Task: estimate the DFT-r2SCAN result for neutral antisite Mo on the Ni sublattice (Mo_Ni) in cubic MoPtNi₄ in F4̄3m (24-atom supercell).
Answer: DOS near E_F (about ±0.4 eV) 0.922 states/eV per atom

Q: What does DFT-PBEsol give for an ultrathin sheet of monoclinic NiC₄N₂H₈O₄ in C2/m (1 ML)?
A: The magnetization M is 0.1 Bohr magnetons per atom.

Task: estimate the r2SCAN+SOC result for monoclinic ordered W₀.₅Mo₁.₅C in P2.
Answer: DOS near E_F (about ±0.4 eV) 0.526 states/eV per atom

Q: What does DFT-r2SCAN give for a Cd atom occupying an Ag lattice site (Cd_Ag) in cubic MgAg₂In in Fm3̄m (1-in-16 replacement) (remark: doubtful)?
A: The DOS near E_F (about ±0.4 eV) is 0.237 states/eV per atom.

Q: What does DFT-r2SCAN give for RhPt3Zn4 in P4/mmm?
A: The cell length a is 4.276 angstrom and the lattice constant c is 6.062 angstrom.

Q: What does DFT-r2SCAN give for tetragonal Ca₂Pd₃ in P4/mbm?
A: The cell length a is 7.079 angstrom, the lattice constant c is 4.120 angstrom, the volumetric mass density is 6.425 g/cm³, the ⟨d_NN⟩ is 2.740 angstrom and the shortest interatomic distance is 2.662 angstrom.

Q: What does DFT-r2SCAN give for an ultrathin sheet of trigonal Mn₂CoO₆ in P3̄1m (2L)?
A: The magnetization M is 0.8 Bohr magnetons per atom.

Q: What does vdW-DF3-opt1 give for the (100) face of tetragonal KHI₂ in I4/mcm (7.9 Å slab)?
A: The surface formation energy is 0.2 J m⁻².

Q: What does PET-OMat-S (machine-learned potential) give for a neutral vacancy on the Rh sublattice (V_Rh) in tetragonal MgTaRh₂ in I4/mmm (32 atoms per supercell, pure elements as reference)?
A: The E_form is 2.6 eV.

Q: What does DFT-r2SCAN give for the (001) face of monoclinic Ru₄Ni₃ in C2/m (15.2 Å slab)?
A: The ⟨d_NN⟩ is 2.526 angstrom, the film thickness t from the outermost nuclear positions is 14.02 angstrom and the shortest interatomic distance is 2.503 angstrom.

Q: What does DFT-PBEsol give for a Cl atom occupying an O lattice site (Cl_O) (site 6 of 6) in monoclinic Ca₂LaNbO₆ in Pc (1-in-24 replacement)?
A: The substitutional energy is 3.3 eV.

Q: What does r2SCAN+rVV10 give for an ultrathin sheet of monoclinic HfTiS₂Se₂ in Pm (1 ML)?
A: The EA is 5.5 eV.

Q: What does DFT (LDA) give for L12 PdCu3 in Pm-3m?
A: The DOS near E_F (about ±0.4 eV) is 0.370 states/eV per atom.

Task: estimate the DFT-r2SCAN result for the (101̄0) face of hexagonal CaAu₂In in P6₃/mmc (8.1 Å slab).
Answer: workfunction 3.7 eV

Q: What does DFT-HSE06 give for the (110) face of tetragonal Ni₄AgAl₅ in P4/mmm (8.1 Å slab)?
A: The workfunction is 4.7 eV.

Task: estimate the r2SCAN+rVV10 result for neutral antisite vanadium on the Sb sublattice in trigonal Hf₆VSb₂ in P31m (27-atom supercell).
Answer: DOS near E_F (about ±0.4 eV) 0.806 states/eV per atom